Simulation summary

TiCrN₂ (P4/mmm) / r2SCAN+rVV10 / density of states within about 0.2 eV of the Fermi level: 0.287 states/eV per atom / mean Fermi velocity: 6.271 10⁵ m/s / spin polarisation near the Fermi level: -22.66 % / largest spin moment on one atom: 2.563 μB